Computed values

According to DFT-HSE06, Ge on Si's site next to Ge on Si's site in alpha-quartz SiO2 [P3221] (charge -1, spin 1/2, about C1 symmetry, nucleus: O with 1 Si at 1.58 Å and 1 Ge at 1.80 Å, 1.8 Å from the atom with the most spin) (remark: this charge is never the stable one) has a ¹⁷O A-tensor eigenvalue of smallest magnitude of -46.9 MHz, a ¹⁷O principal hyperfine coupling constant (middle by magnitude) of -46.9 MHz, a principal component of A(¹⁷O) with the largest absolute value of -56.0 MHz and a core contribution to the ¹⁷O Fermi contact term of 1.08 MHz.

At the DFT-HSE06 level, a substitutional iron impurity at the hafnium site (Fe_Hf) in monoclinic hafnium dioxide (charge +1, spin 5/2, about C1 symmetry, nucleus: O with 3 Hf at 2.04 to 2.17 Å, 4.01 Å from the atom with the most spin) shows a ¹⁷O A-tensor eigenvalue of smallest magnitude of -0.22 MHz, a ¹⁷O principal hyperfine coupling constant (middle by magnitude) of -0.32 MHz, a principal component of A(¹⁷O) with the largest absolute value of -5.31 MHz and a core contribution to the ¹⁷O Fermi contact term of 1.29 MHz.